Compound & System & Method & Remark & s-orbital spin population in the atom's PAW sphere [electrons] & α minus β p-electron population in the atom's PAW sphere [electrons] & net spin of d character in the atom's projector augmented-wave sphere [electrons] \\
\hline
amorphous InGaZnO$_{4}$ & Ga atom (neighbours O at 1.82, 1.88 and 1.90 Å; nearest metal Zn at 2.80 Å; 3.0 Å from the defect) with the most spin in its sphere at an O vacancy holding one H (charge 0; as H on metal; the missing O was bonded to 2 Ga and 1 Zn; nearest metals Ga at 1.9 Å, Zn at 2.5 Å, Ga at 2.9 Å, Ga at 3.0 Å and In at 3.6 Å) & HSE06 on r2SCAN geometries & a learned potential made the glass; this form is never the stable one in HSE06 & 0.116 & 0.122 & 0.007 \\